Calculated properties

We ran HSE06 hybrid DFT on La_Hf in hafnium silicate in I41/amd, No. 141 (charge 0, spin 1/2, about C1 symmetry, nucleus: O with 1 Si at 1.64 Å and 2 Hf at 2.12 to 2.27 Å, 2.7 Å from the atom with the most spin) (remark: the defect's images may have set the spin's place) and found that its isotropic hyperfine interaction with the oxygen-17 nucleus is -5.33 MHz, its axial component of the ¹⁷O hyperfine tensor, (A∥ − A_iso)/2 is -2.16 MHz, its quadrupolar coupling constant χ of oxygen-17 is 3.34 MHz, its EFG asymmetry (V_xx − V_yy)/V_zz is 0.84, its atomic spin population (Voronoi partitioning) is 0.011 electrons and its s-orbital spin population in the atom's PAW sphere is 0.001 electrons.

When the Nb_Hf–V_O center in monoclinic hafnium oxide (charge -1, spin 1, on the O site with 4 Hf at a mean 2.20 Å, about C1 symmetry, nucleus: O with 2 Hf at 2.00 to 2.07 Å and 1 Nb at 2.14 Å, 2.14 Å from the atom with the most spin) is calculated with DD-PBE0 on HSE06 geometries, the isotropic hyperfine interaction with the oxygen-17 nucleus is 2.25 MHz, the axial component of the ¹⁷O hyperfine tensor, (A∥ − A_iso)/2 is -1.92 MHz, the quadrupolar coupling constant χ of oxygen-17 is -1.35 MHz and the atomic spin population (Voronoi partitioning) is 0.076 electrons.

When Si on Zr's site next to Ti on Zr's site in monoclinic ZrO2 in P21/c (charge -1, spin 1/2, about C1 symmetry, nucleus: O with 1 Ti at 2.06 Å and 3 Zr at 2.18 to 2.31 Å, 2.06 Å from the atom with the most spin) is calculated with r2SCAN on HSE06 geometries (remark: in a test radical the isotropic part was over 25% off the all-electron value), the isotropic hyperfine interaction with the oxygen-17 nucleus is 2.06 MHz and the axial component of the ¹⁷O hyperfine tensor, (A∥ − A_iso)/2 is -1.35 MHz.

When C on O's site next to Hf on Al's site in alpha-Al2O3 in R-3c (charge 0, spin 1/2, about C1 symmetry, nucleus: O with 4 Al at 1.85 to 2.01 Å, 2.67 Å from the atom with the most spin) is calculated with DD-PBE0 on HSE06 geometries, the isotropic hyperfine interaction with the oxygen-17 nucleus is -13.1 MHz, the axial component of the ¹⁷O hyperfine tensor, (A∥ − A_iso)/2 is -4.81 MHz, the quadrupolar coupling constant χ of oxygen-17 is 2.89 MHz and the atomic spin population (Voronoi partitioning) is 0.029 electrons.

We ran PBEsol on HSE06 geometries on Fe_Ge in rutile germanium dioxide in P42/mnm, No. 136 (charge -1, spin 5/2, about D2h symmetry, nucleus: O with 3 Ge at 1.87 to 1.89 Å, 4.37 Å from the atom with the most spin, mean of 2 alike) and found that its isotropic hyperfine interaction with the oxygen-17 nucleus is -2.81 MHz, its axial component of the ¹⁷O hyperfine tensor, (A∥ − A_iso)/2 is -0.29 MHz, its quadrupolar coupling constant χ of oxygen-17 is 7.52 MHz and its atomic spin population (Voronoi partitioning) is 0.008 electrons.

We ran DD-PBE0 on HSE06 geometries on the Na_Mg–V_Mg center in magnesium oxide (charge 0, spin 3/2, about Cs symmetry, nucleus: O with 6 Mg at 2.07 to 2.14 Å, 2.8 Å from the atom with the most spin) and found that its isotropic hyperfine interaction with the oxygen-17 nucleus is -2.64 MHz, its axial component of the ¹⁷O hyperfine tensor, (A∥ − A_iso)/2 is -3.08 MHz, its quadrupolar coupling constant χ of oxygen-17 is -1.01 MHz and its atomic spin population (Voronoi partitioning) is 0.051 electrons.

When the Ge_Si–Mg_Si center in alpha-quartz silica (charge -1, spin 1/2, about C1 symmetry, nucleus: O with 1 Si at 1.61 Å and 1 Mg at 1.92 Å, 2.57 Å from the atom with the most spin) is calculated with r2SCAN on HSE06 geometries (remark: HSE06, which gave the structure, may spread the hole too far; in a test radical the isotropic part was over 25% off the all-electron value), the isotropic hyperfine interaction with the oxygen-17 nucleus is -55.9 MHz and the axial component of the ¹⁷O hyperfine tensor, (A∥ − A_iso)/2 is -60.1 MHz.

When the Al_Hf–Al_Zr center in ordered Hf0.5Zr0.5O2 in Pc, No. 7 (polar orthorhombic phase, Hf and Zr in alternate (001) planes, charge -1, spin 1/2, about C1 symmetry, nucleus: O with 2 Hf at 2.00 to 2.19 Å and 1 Zr at 2.14 Å, 2.69 Å from the atom with the most spin) is calculated with PBEsol on HSE06 geometries (remark: this charge is never the stable one), the isotropic hyperfine interaction with the oxygen-17 nucleus is -6.76 MHz, the axial component of the ¹⁷O hyperfine tensor, (A∥ − A_iso)/2 is -12.8 MHz, the quadrupolar coupling constant χ of oxygen-17 is 1.66 MHz and the atomic spin population (Voronoi partitioning) is 0.080 electrons.

When vanadium (V, which isn't a vacancy) on Sn's site in rutile SnO2 in P42/mnm (charge 0, spin 1/2, about D2h symmetry, nucleus: O with 1 V at 1.97 Å and 2 Sn at 2.08 Å, 1.97 Å from the atom with the most spin, mean of 4 alike) is calculated with PBEsol on HSE06 geometries, the isotropic hyperfine interaction with the oxygen-17 nucleus is -1.80 MHz, the axial component of the ¹⁷O hyperfine tensor, (A∥ − A_iso)/2 is -2.13 MHz, the quadrupolar coupling constant χ of oxygen-17 is 4.40 MHz and the atomic spin population (Voronoi partitioning) is -0.001 electrons.

We ran HSE06 hybrid DFT on the S_O–S_O center in beta-gallium oxide (charge +1, spin 1/2, on the O site with 3 Ga at a mean 1.91 Å and the O site with 3 Ga at a mean 1.91 Å, about Ci symmetry, nucleus: O with 4 Ga at 1.87 to 2.12 Å, 2.88 Å from the atom with the most spin, mean of 2 alike) (remark: this charge is never the stable one) and found that its isotropic hyperfine interaction with the oxygen-17 nucleus is -10.2 MHz, its axial component of the ¹⁷O hyperfine tensor, (A∥ − A_iso)/2 is -2.60 MHz, its quadrupolar coupling constant χ of oxygen-17 is -1.90 MHz, its EFG asymmetry (V_xx − V_yy)/V_zz is 0.35, its atomic spin population (Voronoi partitioning) is 0.015 electrons and its s-orbital spin population in the atom's PAW sphere is 0.001 electrons.

When Co on Ti's site in anatase TiO2 in I41/amd (charge +1, spin 1, about Cs symmetry, nucleus: O with 3 Ti at 1.92 to 1.99 Å, 4.22 Å from the atom with the most spin, mean of 2 alike) is calculated with PBEsol on HSE06 geometries (remark: a lower, rearranged state exists; another electronic state than HSE06's), the isotropic hyperfine interaction with the oxygen-17 nucleus is -1.66 MHz, the axial component of the ¹⁷O hyperfine tensor, (A∥ − A_iso)/2 is -2.09 MHz, the quadrupolar coupling constant χ of oxygen-17 is -0.87 MHz and the atomic spin population (Voronoi partitioning) is 0.025 electrons.